We ran PET-MAD-S 1.6 (machine-learned potential) on HfVN2 (No. 174) and found that its formation enthalpy is -1.41 eV/atom. When RbY2TlSe4 (No. 187) is calculated with MS2, the formation enthalpy is -1.67 eV/atom. When AgCu2Al2 (No. 156) is calculated with AM05, the formation enthalpy is -0.12 eV/atom. When ZnTa2O6 (No. 12) is calculated with MACE-MPA-0 (machine-learned potential), the formation enthalpy is -2.65 eV/atom. When Sc4SnC2Se (P-6m2) is calculated with DFT-PBEsol, the formation enthalpy is -0.99 eV/atom. When CsKLi2ZrTe4 (No. 3) is calculated with r²SCAN+SOC, the formation enthalpy is -1.22 eV/atom. When LaZr5Al4 (P4/mmm) is calculated with PET-OMat-S (machine-learned potential), the formation enthalpy is -0.30 eV/atom. When TaNbTiSnS8 (No. 2) is calculated with rev-vdW-DF2, the formation enthalpy is -1.05 eV/atom. We ran vdW-DF-cx on Be2ZnCdTe4 (Pm) (remark: doubtful: it includes the strain energy of another functional's geometry) and found that its formation enthalpy is -0.34 eV/atom. When Mg3Rh2Ir (No. 65) is calculated with DFT-HSE06 (remark: doubtful: it includes the strain energy of another functional's geometry), the formation enthalpy is -0.52 eV/atom. When CdB2GeO6 (R-3) is calculated with DFT (LDA), the formation enthalpy is -2.27 eV/atom. When CoTe2 (Pa-3) is calculated with PET-OMat-S (machine-learned potential), the formation enthalpy is -0.18 eV/atom. When CoTe2 (Pnnm) is measured, the formation enthalpy is -19.5 kcal/mol (measured at 603-723 K, corrected to 298 K with estimated heat capacity change, emf cell).